C [Fd-3m], S on C's site next to S on C's site, charge +1, spin 1/2, about C2h symmetry by DFT-HSE06 → summed spin population Σρ(C) 0.58 electrons, summed spin population Σρ(S) 0.42 electrons